Calculated properties

Formula  Symmetry  Theory  Calculated band gap [eV]
PtTaSe3Te  Cm, No. 8  rev-vdW-DF2  0.0